Relaxed structures from a DFT study of these cases:
- a 2-atom Mn cluster on monolayer 1T-PtSe2
- a single Mn adatom on monolayer 1T-PtSe2
- a 3-atom Mn cluster on monolayer 1T-PtSe2
- a 4-atom Mn cluster on monolayer 1T-PtSe2
- a 5-atom Mn cluster on monolayer 1T-PtSe2
- a 6-atom Mn cluster on monolayer 1T-PtSe2

They can include metastable forms and reference structures, such as a clean host or a free molecule. Learned potentials proposed many of the starting structures, and made any amorphous part.

A slab (MnPt16Se32, net moment 5 μB), relaxed in r2SCAN+rVV10:
49
Lattice="14.7368 0 0 7.3684 12.7624 0 0 0 21.2" pbc="T T F"
Se 9.218 11.703 1.933
Se 3.684 2.128 1.969
Se 7.37 2.128 2.029
Se 11.057 2.128 2.028
Se 14.764 2.128 1.951
Se 5.534 5.308 2.024
Se 9.214 5.321 2.027
Se 12.867 5.302 2.03
Se 16.575 5.325 2.004
Se 7.359 8.497 1.976
Se 11.067 8.532 1.951
Se 14.741 8.501 2.004
Se 18.409 8.501 2
Se 12.895 11.697 1.969
Se 16.575 11.71 2.024
Se 20.249 11.697 1.976
Pt 14.732 0.007 3.28
Pt 1.849 3.188 3.305
Pt 5.509 3.169 3.343
Pt 9.233 3.204 3.343
Pt 12.919 3.15 3.339
Pt 7.374 6.406 3.343
Pt 11.03 6.422 3.338
Pt 14.727 6.376 3.334
Pt 18.418 6.38 3.335
Pt 5.526 9.572 3.305
Pt 9.215 9.565 3.28
Pt 12.896 9.579 3.305
Pt 16.576 9.57 3.335
Pt 11.048 12.76 3.285
Pt 14.709 12.759 3.343
Pt 18.446 12.755 3.343
Se 1.837 1.05 4.608
Se 14.75 4.235 4.644
Se 12.885 7.466 4.644
Se 7.381 10.643 4.606
Se 11.038 10.638 4.608
Se 5.489 1.042 4.656
Se 9.223 1.041 4.724
Se 12.925 1.033 4.662
Se 3.67 4.246 4.655
Se 7.355 4.276 4.724
Se 16.574 7.442 4.656
Se 5.522 7.465 4.652
Se 9.2 7.486 4.662
Se 14.723 10.627 4.655
Se 18.436 10.622 4.652
Se 11.098 4.28 4.773
Mn 9.224 3.198 6.137

A slab (MnPt16Se32, net moment 5 μB), relaxed in r2SCAN+rVV10:
49
Lattice="14.7368 0 0 7.3684 12.7624 0 0 0 21.2" pbc="T T F"
Se 12.895 5.403 1.875
Se 11.126 8.466 1.875
Se 14.668 8.469 1.879
Se 3.687 2.129 1.994
Se 7.365 2.128 1.994
Se 11.053 2.063 2.039
Se 14.737 2.063 2.039
Se 5.526 5.314 1.993
Se 9.197 5.31 1.966
Se 16.593 5.309 1.967
Se 7.313 8.54 2.039
Se 18.475 8.54 2.039
Se 9.155 11.731 2.039
Se 12.895 11.716 1.967
Se 16.633 11.73 2.039
Se 20.263 11.699 2.139
Pt 3.685 0.001 3.316
Pt 7.368 0.001 3.316
Pt 1.843 3.191 3.316
Pt 5.526 3.191 3.321
Pt 9.21 3.191 3.315
Pt 12.895 3.223 3.265
Pt 3.684 6.38 3.316
Pt 7.368 6.38 3.315
Pt 11.06 6.385 3.251
Pt 14.73 6.385 3.252
Pt 9.238 9.556 3.265
Pt 12.895 9.564 3.252
Pt 16.55 9.555 3.267
Pt 0.005 0.003 3.455
Pt 11.047 0.003 3.454
Pt 5.526 9.566 3.454
Se 5.526 1.055 4.637
Se 3.677 4.258 4.637
Se 7.376 4.259 4.636
Se 11.068 4.284 4.596
Se 14.721 4.284 4.596
Se 9.244 7.443 4.596
Se 12.895 7.445 4.577
Se 16.546 7.442 4.598
Se 11.071 10.607 4.596
Se 14.718 10.608 4.598
Se 1.884 1.088 4.687
Se 9.168 1.089 4.686
Se 5.527 7.396 4.686
Se 12.894 1.118 4.829
Se 7.415 10.608 4.829
Se 18.372 10.607 4.829
Mn 20.262 11.698 5.985

A slab (MnPt16Se32, net moment 5 μB), relaxed in r2SCAN+rVV10:
49
Lattice="14.7368 0 0 7.3684 12.7624 0 0 0 21.2" pbc="T T F"
Se 11.132 2.081 1.873
Se 14.678 2.093 1.883
Se 20.263 11.791 1.873
Se 3.738 2.157 2.039
Se 7.313 2.159 2.038
Se 12.895 5.335 1.967
Se 16.632 5.35 2.039
Se 9.155 5.35 2.039
Se 7.369 8.443 2.039
Se 18.421 8.444 2.038
Se 11.055 8.509 1.995
Se 14.733 8.509 1.994
Se 9.225 11.69 1.967
Se 12.894 11.695 1.994
Se 16.566 11.692 1.966
Se 5.526 5.318 2.138
Pt 7.368 -0.001 3.315
Pt 11.06 0.004 3.255
Pt 14.731 0.005 3.252
Pt 9.238 3.175 3.263
Pt 12.896 3.183 3.252
Pt 16.551 3.175 3.271
Pt 11.053 6.382 3.317
Pt 14.736 6.382 3.317
Pt 9.211 9.572 3.316
Pt 12.895 9.572 3.322
Pt 16.578 9.572 3.314
Pt 20.263 9.604 3.263
Pt 11.053 12.761 3.317
Pt 5.526 3.184 3.453
Pt 7.373 6.384 3.455
Pt 18.415 6.384 3.453
Se 1.81 1.06 4.601
Se 9.243 1.065 4.595
Se 12.896 1.064 4.577
Se 11.069 4.224 4.595
Se 14.717 4.228 4.601
Se 12.895 7.437 4.638
Se 11.045 10.639 4.638
Se 14.745 10.64 4.636
Se 7.351 10.665 4.594
Se 18.438 10.663 4.595
Se 5.527 1.015 4.686
Se 9.252 7.469 4.687
Se 16.537 7.47 4.687
Se 3.631 4.223 4.823
Se 7.411 4.227 4.83
Se 5.524 7.495 4.83
Mn 5.521 5.315 5.989

A slab (MnPt16Se32, net moment 5 μB), relaxed in r2SCAN+rVV10:
49
Lattice="14.7368 0 0 7.3684 12.7624 0 0 0 21.2" pbc="T T F"
Se 7.606 8.348 1.704
Se 11.106 8.466 1.837
Se 9.265 5.259 1.863
Se 12.899 11.717 1.946
Se 11.085 2.042 2.044
Se 3.668 2.139 1.964
Se 7.36 2.117 1.975
Se 14.73 2.074 2.049
Se 5.506 5.334 1.951
Se 12.963 5.251 1.962
Se 16.609 5.327 2.003
Se 14.842 8.511 1.991
Se 9.165 11.731 1.957
Se 16.573 11.722 2.145
Se 18.442 8.63 2.186
Se 20.189 11.683 2.177
Pt 7.419 6.348 3.198
Pt 11.095 6.351 3.196
Pt 9.281 9.518 3.159
Pt 12.901 9.557 3.218
Pt 3.67 0 3.272
Pt 1.85 3.192 3.321
Pt 5.515 3.206 3.28
Pt 9.209 3.189 3.278
Pt 12.906 3.173 3.347
Pt 3.705 6.406 3.342
Pt 14.765 6.376 3.31
Pt 5.704 9.48 3.281
Pt 7.313 0.022 3.356
Pt 7.384 12.749 3.409
Pt 10.946 0.051 3.541
Pt 16.523 9.604 3.487
Se 9.266 7.415 4.485
Se 11.068 10.603 4.549
Se 5.465 1.09 4.626
Se 3.697 4.259 4.626
Se 7.372 4.266 4.587
Se 11.044 4.275 4.596
Se 5.642 7.41 4.586
Se 12.888 7.449 4.568
Se 1.882 1.067 4.653
Se 9.074 1.175 4.732
Se 14.747 4.262 4.653
Se 16.576 7.418 4.701
Se 7.603 10.562 4.716
Se 14.575 10.649 4.685
Se 12.916 1.08 4.855
Mn 20.011 11.233 5.017
Se 17.671 10.979 5.262

A slab (MnPt16Se32, net moment 5 μB), relaxed in PBEsol:
49
Lattice="14.8016 0 0 7.4008 12.8186 0 0 0 21.2933" pbc="T T F"
Se 12.952 5.433 1.927
Se 11.181 8.501 1.927
Se 14.724 8.501 1.929
Se 3.702 2.137 2.036
Se 7.399 2.139 2.036
Se 5.552 5.338 2.036
Se 9.238 5.333 2.013
Se 16.663 5.333 2.013
Se 12.95 11.763 2.013
Se 11.098 2.073 2.08
Se 14.804 2.074 2.079
Se 7.344 8.575 2.08
Se 18.558 8.577 2.081
Se 9.198 11.784 2.079
Se 16.707 11.783 2.081
Se 20.351 11.749 2.181
Pt 3.701 0.001 3.33
Pt 7.4 0.001 3.327
Pt 1.851 3.204 3.331
Pt 5.55 3.204 3.333
Pt 9.25 3.204 3.331
Pt 12.951 3.236 3.272
Pt 3.701 6.409 3.327
Pt 7.4 6.409 3.33
Pt 11.107 6.413 3.273
Pt 14.795 6.414 3.275
Pt 9.278 9.598 3.273
Pt 12.952 9.606 3.276
Pt 16.625 9.598 3.275
Pt 0.003 0.002 3.471
Pt 11.098 0.002 3.474
Pt 5.551 9.61 3.474
Se 5.552 1.061 4.621
Se 3.695 4.277 4.621
Se 7.406 4.276 4.62
Se 11.119 4.298 4.581
Se 14.784 4.297 4.581
Se 9.282 7.481 4.581
Se 12.95 7.476 4.573
Se 16.623 7.479 4.582
Se 11.113 10.655 4.581
Se 14.789 10.657 4.582
Se 1.891 1.092 4.67
Se 9.208 1.091 4.67
Se 5.55 7.428 4.67
Se 12.952 1.133 4.81
Se 7.458 10.65 4.809
Se 18.447 10.65 4.812
Mn 20.354 11.751 5.758

A slab (MnPt16Se32, net moment 5 μB), relaxed in rev-vdW-DF2:
49
Lattice="14.8747 0 0 7.4374 12.8819 0 0 0 21.3984" pbc="T T F"
Se 13.015 5.466 1.899
Se 11.241 8.539 1.899
Se 14.789 8.539 1.899
Se 3.721 2.149 2.021
Se 7.435 2.148 2.021
Se 5.578 5.365 2.021
Se 9.283 5.36 1.996
Se 16.747 5.36 1.996
Se 13.015 11.823 1.996
Se 11.158 2.084 2.07
Se 14.872 2.084 2.07
Se 7.384 8.621 2.07
Se 18.647 8.621 2.07
Se 9.241 11.838 2.07
Se 16.79 11.838 2.07
Se 20.453 11.809 2.17
Pt 3.719 0.001 3.345
Pt 7.437 0.001 3.346
Pt 1.86 3.221 3.345
Pt 9.296 3.22 3.346
Pt 13.015 3.255 3.294
Pt 3.719 6.44 3.345
Pt 7.437 6.44 3.346
Pt 11.164 6.445 3.283
Pt 14.867 6.445 3.283
Pt 9.327 9.644 3.294
Pt 16.704 9.644 3.294
Pt 13.015 9.652 3.283
Pt 5.578 3.22 3.35
Pt 0.003 0.002 3.492
Pt 11.153 0.002 3.491
Pt 5.578 9.658 3.491
Se 11.172 4.323 4.627
Se 14.858 4.323 4.627
Se 9.33 7.514 4.627
Se 13.015 7.514 4.613
Se 16.701 7.514 4.627
Se 11.173 10.707 4.627
Se 14.858 10.706 4.627
Se 1.903 1.099 4.719
Se 5.578 1.066 4.669
Se 9.253 1.098 4.72
Se 3.712 4.298 4.669
Se 7.443 4.297 4.669
Se 5.578 7.464 4.72
Se 13.015 1.118 4.872
Se 7.476 10.713 4.871
Se 18.554 10.712 4.871
Mn 20.452 11.808 5.939

A slab (Mn2Pt16Se32, net moment 2 μB), relaxed in r2SCAN+rVV10:
50
Lattice="14.7368 0 0 7.3684 12.7624 0 0 0 21.2" pbc="T T F"
Se 7.223 2.022 1.736
Se 5.363 5.245 1.737
Se 3.559 2.055 1.777
Se 14.659 2.073 1.947
Se 16.514 5.311 1.889
Se 18.445 8.526 1.95
Se 12.856 11.646 1.889
Se 9.124 11.659 1.947
Se 16.606 11.71 1.949
Se 14.742 8.512 1.983
Se 20.237 11.684 2.016
Se 11.014 2.228 2.133
Se 12.855 5.352 2.124
Se 7.436 8.424 2.132
Se 11.062 8.456 2.124
Se 9.298 5.368 2.221
Pt 5.414 3.125 3.072
Pt 7.345 0.001 3.198
Pt 16.537 3.161 3.187
Pt 3.674 6.36 3.198
Pt 11.006 12.741 3.187
Pt 11.033 0.016 3.332
Pt 9.063 3.156 3.314
Pt 7.265 6.271 3.314
Pt 14.789 6.378 3.33
Pt 5.531 9.547 3.332
Pt 12.918 9.619 3.33
Pt 16.603 9.586 3.282
Pt 22.071 12.743 3.319
Pt 12.906 3.218 3.412
Pt 9.239 9.568 3.412
Pt 11.231 6.484 3.59
Se 5.47 1.058 4.468
Se 3.651 4.208 4.468
Se 1.849 1.067 4.557
Se 9.118 1.052 4.592
Se 7.117 4.109 4.615
Se 14.831 4.245 4.638
Se 5.471 7.371 4.592
Se 16.652 7.447 4.598
Se 18.419 10.634 4.627
Se 11.091 10.721 4.638
Se 14.775 10.698 4.598
Se 12.888 1.055 4.672
Se 7.358 10.634 4.672
Se 13.212 7.628 4.843
Mn 9.215 5.32 4.891
Se 11.449 4.425 5.346
Se 9.556 7.702 5.345
Mn 11.508 6.645 6.348

A slab (Mn2Pt16Se32, net moment 1.5 μB), relaxed in r2SCAN+rVV10:
50
Lattice="14.7368 0 0 7.3684 12.7624 0 0 0 21.2" pbc="T T F"
Se 7.227 2.019 1.728
Se 5.362 5.249 1.728
Se 3.551 2.05 1.776
Se 16.501 5.316 1.895
Se 12.854 11.633 1.895
Se 14.644 2.09 1.958
Se 14.744 8.512 1.996
Se 18.448 8.531 1.95
Se 9.133 11.637 1.958
Se 16.612 11.711 1.951
Se 20.239 11.685 2.013
Se 11.017 2.23 2.128
Se 12.874 5.353 2.122
Se 7.44 8.425 2.128
Se 11.073 8.473 2.122
Se 9.264 5.349 2.189
Pt 5.413 3.125 3.06
Pt 16.534 3.163 3.19
Pt 18.408 6.362 3.195
Pt 11.007 12.737 3.191
Pt 14.714 12.761 3.195
Pt 11.038 0.02 3.334
Pt 9.052 3.145 3.292
Pt 7.249 6.266 3.292
Pt 14.791 6.384 3.347
Pt 5.536 9.549 3.333
Pt 12.925 9.617 3.347
Pt 16.606 9.588 3.286
Pt 22.072 12.743 3.316
Pt 12.908 3.225 3.421
Pt 9.247 9.566 3.421
Pt 11.227 6.482 3.558
Se 5.472 1.061 4.463
Se 3.655 4.208 4.463
Se 1.847 1.067 4.559
Se 9.12 1.053 4.589
Se 7.117 4.109 4.604
Se 5.472 7.372 4.589
Se 16.661 7.451 4.609
Se 18.423 10.636 4.626
Se 14.783 10.703 4.608
Se 12.893 1.059 4.674
Se 14.837 4.247 4.652
Se 7.363 10.636 4.674
Se 11.097 10.725 4.652
Mn 9.232 5.33 4.843
Se 13.237 7.643 4.87
Se 11.432 4.387 5.34
Se 9.515 7.707 5.34
Mn 11.493 6.636 6.278

A slab (Mn2Pt16Se32, net moment 10 μB), relaxed in r2SCAN+rVV10:
50
Lattice="14.7368 0 0 7.3684 12.7624 0 0 0 21.2" pbc="T T F"
Se 11.052 8.597 1.881
Se 9.287 11.655 1.884
Se 12.831 11.662 1.89
Se 3.684 2.143 1.975
Se 7.413 2.154 2.034
Se 14.69 2.154 2.036
Se 5.522 5.319 1.999
Se 9.207 5.262 2.029
Se 12.899 5.262 2.028
Se 16.582 5.318 1.999
Se 7.356 8.501 1.972
Se 14.75 8.5 1.972
Se 18.421 8.504 1.997
Se 16.624 11.724 2.032
Se 20.217 11.726 2.034
Se 11.053 2.127 2.119
Pt 1.842 3.19 3.322
Pt 5.525 3.191 3.321
Pt 3.684 6.381 3.327
Pt 7.368 6.382 3.318
Pt 11.053 6.41 3.264
Pt 14.737 6.381 3.318
Pt 5.527 9.571 3.319
Pt 9.217 9.576 3.26
Pt 12.888 9.577 3.26
Pt 16.579 9.57 3.319
Pt 7.394 12.747 3.274
Pt 14.711 12.747 3.278
Pt 11.053 12.755 3.262
Pt 9.204 3.195 3.435
Pt 12.9 3.195 3.436
Pt 18.421 12.756 3.434
Se 1.858 1.036 4.604
Se 5.509 1.039 4.608
Se 3.684 4.247 4.645
Se 5.534 7.449 4.642
Se 16.572 7.449 4.643
Se 9.227 7.47 4.599
Se 12.877 7.47 4.598
Se 7.399 10.633 4.604
Se 11.053 10.635 4.586
Se 14.707 10.631 4.606
Se 7.334 4.276 4.684
Se 14.771 4.275 4.684
Se 18.421 10.594 4.682
Se 9.175 1.043 4.804
Se 12.921 1.047 4.811
Se 11.051 4.297 4.803
Mn 11.047 2.126 6.028
Mn 10.936 2.987 8.679

A slab (Mn2Pt16Se32, net moment 2 μB), relaxed in r2SCAN+rVV10:
50
Lattice="14.7368 0 0 7.3684 12.7624 0 0 0 21.2" pbc="T T F"
Se 7.248 2.065 1.843
Se 3.67 2.142 1.947
Se 14.824 2.08 1.908
Se 5.516 5.321 1.947
Se 7.362 8.514 1.945
Se 18.421 8.506 1.946
Se 11.049 8.636 1.851
Se 9.194 11.701 1.945
Se 12.899 11.694 1.921
Se 11.065 2.172 2.012
Se 9.226 5.311 1.965
Se 12.862 5.287 2.021
Se 16.563 5.313 1.976
Se 14.728 8.475 1.965
Se 16.601 11.72 1.958
Se 20.262 11.713 1.967
Pt 9.194 3.196 3.25
Pt 11.061 12.757 3.249
Pt 7.363 0.004 3.251
Pt 11.032 0.009 3.302
Pt 1.858 3.174 3.296
Pt 5.527 3.187 3.26
Pt 12.877 3.2 3.33
Pt 7.363 6.384 3.264
Pt 11.039 6.391 3.26
Pt 14.718 6.394 3.313
Pt 18.416 6.384 3.283
Pt 9.214 9.572 3.259
Pt 12.888 9.573 3.257
Pt 16.573 9.575 3.263
Pt 20.259 9.574 3.277
Pt 7.393 12.757 3.289
Se 1.868 1.047 4.606
Se 5.53 1.057 4.575
Se 9.184 1.094 4.597
Se 3.702 4.261 4.619
Se 7.377 4.253 4.584
Se 5.524 7.448 4.596
Se 9.212 7.439 4.587
Se 12.854 7.454 4.607
Se 16.578 7.465 4.607
Se 7.371 10.618 4.613
Se 11.059 10.636 4.577
Se 14.736 10.638 4.6
Se 18.405 10.628 4.601
Se 12.915 1.021 4.652
Mn 10.921 4.325 4.669
Se 14.78 4.255 4.659
Mn 13.005 3.122 6.103
Se 11.162 4.202 7.03

A slab (Mn2Pt16Se32), relaxed in PBEsol:
50
Lattice="14.8016 0 0 7.4008 12.8186 0 0 0 21.2933" pbc="T T F"
Se 8.8 4.986 1.511
Pt 10.577 6.56 1.747
Se 5.229 5.2 1.775
Se 7.365 2.047 1.963
Se 3.597 2.087 1.996
Se 11.204 8.847 1.99
Se 11.117 2.122 2.074
Se 14.732 2.141 2.112
Se 16.54 5.353 2.091
Se 7.528 8.536 2.075
Se 18.512 8.559 2.066
Se 9.223 11.7 2.107
Se 12.964 11.694 2.11
Se 16.684 11.731 2.103
Se 20.37 11.748 2.09
Se 12.942 5.435 2.202
Se 14.849 8.556 2.205
Pt 7.225 6.283 3.017
Pt 5.478 3.158 3.2
Pt 9.186 3.137 3.263
Pt 18.477 6.389 3.307
Pt 5.603 9.591 3.343
Pt 12.912 3.232 3.422
Pt 16.608 3.194 3.357
Pt 16.716 9.625 3.44
Pt 7.398 12.808 3.4
Pt 11.094 12.808 3.354
Pt 14.818 12.809 3.369
Pt 18.527 12.816 3.391
Pt 14.855 6.457 3.541
Pt 9.333 9.611 3.469
Pt 13.035 9.637 3.522
Mn 9.425 5.761 3.941
Mn 11.726 6.649 3.953
Se 7.315 4.263 4.521
Se 5.628 7.39 4.509
Se 5.548 1.091 4.613
Se 3.704 4.243 4.573
Se 1.859 1.064 4.663
Se 9.259 1.078 4.664
Se 12.953 1.068 4.703
Se 14.795 4.254 4.727
Se 7.413 10.648 4.695
Se 18.59 10.678 4.689
Se 11.022 4.151 4.818
Se 16.79 7.5 4.757
Se 14.902 10.747 4.766
Se 11.154 10.751 4.752
Se 9.821 7.753 5.116
Se 13.407 7.744 5.15

A slab (Mn2Pt16Se32, net moment 0.5 μB), relaxed in rev-vdW-DF2:
50
Lattice="14.8747 0 0 7.4374 12.8819 0 0 0 21.3984" pbc="T T F"
Se 8.701 5.015 1.377
Pt 10.738 6.221 1.699
Se 7.189 1.932 1.791
Se 5.248 5.246 1.773
Se 3.571 2.063 1.969
Se 14.794 2.15 2.104
Se 11.195 2.228 2.064
Se 13.1 5.447 2.126
Se 16.616 5.406 2.114
Se 7.537 8.579 2.068
Se 11.274 8.638 2.128
Se 18.607 8.618 2.074
Se 9.261 11.735 2.107
Se 12.995 11.694 2.118
Se 16.767 11.804 2.077
Se 20.468 11.814 2.081
Se 14.926 8.62 2.232
Pt 9.117 3.153 3.077
Pt 7.285 6.312 3.06
Pt 5.468 3.157 3.178
Pt 18.576 6.436 3.345
Pt 11.175 0.047 3.379
Pt 16.687 3.213 3.381
Pt 5.631 9.65 3.378
Pt 11.128 12.849 3.383
Pt 14.867 12.873 3.354
Pt 22.3 12.874 3.426
Pt 13.004 3.301 3.478
Pt 9.368 9.614 3.489
Pt 16.811 9.704 3.476
Pt 14.922 6.518 3.614
Pt 13.109 9.671 3.617
Mn 9.595 5.566 3.908
Mn 11.856 6.84 3.911
Se 7.345 4.242 4.491
Se 5.559 1.096 4.636
Se 9.28 1.187 4.605
Se 3.725 4.266 4.629
Se 5.669 7.433 4.591
Se 1.859 1.074 4.716
Se 13.001 1.108 4.742
Se 7.46 10.704 4.744
Se 18.686 10.785 4.733
Se 14.919 4.294 4.815
Se 16.889 7.563 4.831
Se 11.185 10.783 4.822
Se 14.999 10.846 4.835
Se 11.511 4.641 5.047
Se 9.813 7.67 5.069
Se 13.468 7.776 5.277

A slab (Mn2Pt16Se32, net moment 0.5 μB), relaxed in PBEsol:
50
Lattice="14.8016 0 0 7.4008 12.8186 0 0 0 21.2933" pbc="T T F"
Se 15.049 2.015 1.743
Se 7.132 1.987 1.813
Se 3.698 2.1 1.92
Se 9.297 11.648 1.929
Se 11.088 2.142 2.019
Se 5.547 5.354 2.003
Se 16.629 5.371 2.015
Se 7.406 8.534 2.038
Se 18.483 8.567 2.034
Se 12.961 11.677 2
Se 20.323 11.741 1.984
Se 14.813 8.548 2.094
Se 16.68 11.796 2.099
Se 9.346 5.366 2.194
Se 12.873 5.373 2.204
Se 11.125 8.398 2.155
Pt 13.126 3.142 3.131
Pt 9.078 3.15 3.14
Pt 1.87 3.188 3.231
Pt 7.448 12.788 3.168
Pt 11.1 12.778 3.228
Pt 5.474 3.167 3.254
Pt 18.494 6.419 3.31
Pt 9.258 9.581 3.336
Pt 20.348 9.63 3.309
Pt 14.747 12.815 3.309
Pt 11.149 0.024 3.382
Pt 7.393 6.433 3.358
Pt 14.809 6.416 3.388
Pt 12.961 9.595 3.379
Pt 16.663 9.637 3.369
Pt 11.1 6.393 3.662
Se 1.855 1.039 4.492
Mn 11.178 2.682 4.538
Se 5.487 1.057 4.563
Se 13.084 1.086 4.615
Se 14.833 4.204 4.55
Se 3.667 4.274 4.596
Se 7.289 4.255 4.572
Se 5.523 7.503 4.614
Se 16.682 7.486 4.644
Se 7.409 10.716 4.572
Se 11.09 10.69 4.615
Se 18.534 10.696 4.65
Se 14.807 10.707 4.663
Se 9.146 1.171 4.792
Se 9.153 7.528 4.754
Se 13.038 7.523 4.78
Se 11.193 4.757 5.663
Mn 9.188 3.461 5.793

A slab (Mn2Pt16Se32, net moment 0.5 μB), relaxed in rev-vdW-DF2:
50
Lattice="14.8747 0 0 7.4374 12.8819 0 0 0 21.3984" pbc="T T F"
Se 7.199 2.029 1.733
Se 15.13 2.008 1.807
Se 3.719 2.118 1.9
Se 12.973 11.71 1.905
Se 11.172 2.152 2.033
Se 5.604 5.396 1.993
Se 16.733 5.38 1.985
Se 14.868 8.572 2.012
Se 18.612 8.61 2.009
Se 9.286 11.738 1.973
Se 16.761 11.799 1.964
Se 11.133 8.437 2.13
Se 7.427 8.59 2.065
Se 20.423 11.862 2.083
Se 9.376 5.385 2.195
Se 12.923 5.371 2.192
Pt 5.561 3.204 3.243
Pt 9.132 3.156 3.183
Pt 13.178 3.156 3.211
Pt 11.155 12.844 3.235
Pt 14.828 12.853 3.183
Pt 0.053 0.002 3.32
Pt 1.934 3.184 3.267
Pt 3.727 6.451 3.315
Pt 13.009 9.63 3.339
Pt 16.736 9.675 3.316
Pt 11.106 0.02 3.404
Pt 7.431 6.448 3.396
Pt 14.881 6.465 3.373
Pt 9.287 9.645 3.381
Pt 20.442 9.685 3.373
Pt 11.159 6.424 3.672
Se 5.569 1.044 4.533
Se 1.925 1.062 4.604
Mn 11.069 2.706 4.632
Se 7.399 4.232 4.605
Se 3.754 4.297 4.636
Se 14.998 4.285 4.635
Se 11.168 10.744 4.649
Se 14.864 10.765 4.611
Se 9.162 1.073 4.685
Se 5.548 7.523 4.68
Se 16.765 7.542 4.653
Se 18.56 10.741 4.692
Se 7.436 10.761 4.697
Se 9.213 7.567 4.812
Se 13.109 7.574 4.792
Se 13.117 1.16 4.889
Se 11.074 4.8 5.758
Mn 13.097 3.485 5.905

A slab (Mn3Pt16Se32, net moment 5 μB), relaxed in r2SCAN+rVV10:
51
Lattice="14.7368 0 0 7.3684 12.7624 0 0 0 21.2" pbc="T T F"
Se 7.41 2.078 1.945
Se 11.018 2.126 1.917
Se 18.4 8.677 1.906
Se 20.261 11.719 1.94
Se 16.55 11.762 1.933
Se 14.72 2.138 1.974
Se 5.49 5.303 2.028
Se 9.214 5.318 1.959
Se 12.913 5.319 1.99
Se 7.369 8.514 1.972
Se 11.063 8.511 1.99
Se 14.754 8.47 2.048
Se 9.221 11.704 1.996
Se 12.889 11.69 2.019
Se 3.663 2.134 2.06
Se 16.625 5.3 2.1
Pt 11.04 0.02 3.257
Pt 14.73 0.007 3.294
Pt 5.531 3.174 3.348
Pt 9.209 3.187 3.278
Pt 12.839 3.169 3.274
Pt 3.724 6.42 3.327
Pt 7.39 6.366 3.299
Pt 11.058 6.376 3.3
Pt 9.211 9.571 3.31
Pt 12.898 9.561 3.341
Pt 16.579 9.636 3.301
Pt 20.258 9.631 3.281
Pt 14.73 12.76 3.329
Pt 1.849 3.158 3.401
Pt 14.748 6.364 3.394
Pt 11.051 12.751 3.351
Se 9.218 1.073 4.618
Se 12.866 1.056 4.603
Se 7.384 4.24 4.627
Se 11.029 4.247 4.619
Se 9.226 7.438 4.625
Se 5.6 7.512 4.626
Se 7.373 10.652 4.63
Se 18.42 10.69 4.609
Se 1.819 1.015 4.677
Se 5.537 1.053 4.674
Se 14.685 4.186 4.716
Se 12.876 7.432 4.665
Se 11.048 10.616 4.656
Se 14.735 10.643 4.666
Se 16.632 7.469 4.787
Se 3.674 4.063 4.967
Mn 16.334 5.29 6.201
Mn 3.917 6.439 6.163
Mn 3.592 4.021 7.486

A slab (Mn3Pt16Se32, net moment 5 μB), relaxed in r2SCAN+rVV10:
51
Lattice="14.7368 0 0 7.3684 12.7624 0 0 0 21.2" pbc="T T F"
Se 11.055 8.719 1.827
Se 9.268 11.673 1.898
Se 12.879 11.693 1.93
Se 3.696 2.146 1.974
Se 14.716 2.148 1.989
Se 7.394 2.158 2.032
Se 5.529 5.313 2.012
Se 9.223 5.281 2.043
Se 12.868 5.264 2.041
Se 16.577 5.322 1.993
Se 7.364 8.509 1.969
Se 14.74 8.499 1.98
Se 18.416 8.504 1.998
Se 16.604 11.72 2.029
Se 20.272 11.69 1.982
Se 11.038 2.126 2.098
Pt 11.047 6.451 3.231
Pt 5.508 3.177 3.343
Pt 16.577 3.191 3.307
Pt 7.381 6.409 3.324
Pt 14.726 6.377 3.318
Pt 18.418 6.382 3.326
Pt 5.532 9.569 3.313
Pt 9.218 9.583 3.268
Pt 12.893 9.585 3.274
Pt 16.574 9.567 3.324
Pt 7.412 12.744 3.256
Pt 11.058 12.758 3.268
Pt 14.715 12.759 3.313
Pt 9.198 3.185 3.415
Pt 12.907 3.162 3.407
Pt 18.433 12.74 3.385
Se 1.854 1.041 4.6
Se 5.504 1.036 4.639
Se 16.57 7.444 4.645
Se 9.246 7.482 4.596
Se 12.856 7.465 4.584
Se 7.395 10.636 4.612
Se 11.051 10.642 4.597
Se 14.718 10.63 4.632
Se 12.932 1.018 4.741
Se 3.665 4.25 4.651
Se 7.295 4.303 4.727
Se 14.76 4.259 4.663
Se 5.526 7.461 4.651
Se 18.429 10.6 4.666
Se 9.182 1.031 4.831
Se 11.038 4.124 4.928
Mn 11.195 1.839 6.327
Mn 8.986 3.208 6.284
Mn 9.93 2.184 8.649

A slab (Mn3Pt16Se32, net moment 5 μB), relaxed in r2SCAN+rVV10:
51
Lattice="14.7368 0 0 7.3684 12.7624 0 0 0 21.2" pbc="T T F"
Se 11.066 8.781 1.771
Se 9.228 11.718 1.907
Se 12.882 11.708 1.923
Se 14.711 2.142 2.012
Se 3.695 2.155 1.981
Se 5.53 5.311 2.018
Se 16.579 5.318 1.998
Se 7.375 8.485 1.953
Se 14.738 8.491 1.969
Se 18.418 8.494 1.984
Se 16.596 11.72 2.017
Se 20.298 11.694 1.971
Se 11.017 2.132 2.136
Se 7.41 2.166 2.055
Se 12.868 5.247 2.053
Se 9.235 5.287 2.054
Pt 11.053 6.468 3.191
Pt 9.222 9.599 3.232
Pt 3.685 0.003 3.263
Pt 16.573 3.193 3.317
Pt 7.388 6.408 3.321
Pt 14.724 6.373 3.315
Pt 18.418 6.381 3.33
Pt 5.54 9.562 3.288
Pt 12.893 9.589 3.257
Pt 16.576 9.562 3.305
Pt 7.414 12.743 3.288
Pt 14.717 12.757 3.317
Pt 5.509 3.184 3.351
Pt 12.895 3.164 3.443
Pt 18.418 12.727 3.378
Pt 9.189 3.177 3.461
Se 1.862 1.05 4.621
Se 5.501 1.034 4.64
Se 16.566 7.448 4.636
Se 5.53 7.464 4.642
Se 9.268 7.5 4.558
Se 12.848 7.472 4.559
Se 7.397 10.613 4.606
Se 11.049 10.644 4.575
Se 14.721 10.619 4.624
Se 18.435 10.586 4.641
Se 12.925 0.977 4.747
Se 3.662 4.252 4.656
Se 7.294 4.311 4.737
Se 14.761 4.264 4.676
Se 9.171 0.955 4.847
Se 11.043 4.129 5.004
Mn 11.228 1.935 6.306
Mn 8.995 3.311 6.357
Mn 9.123 0.748 7.422
